Simulation summary

| Crystal | Space group | Functional | Result |
|---|---|---|---|
| Ba-In-Sn compound BaIn2Sn | P21/m | r²SCAN | ρλ along the worst axis 77.4 ×10⁻¹⁶ Ω m² |
| Fe-Ni-Pd compound FeNi4Pd | C2/m | r²SCAN | elastic tensor component C46 -1.2 GPa |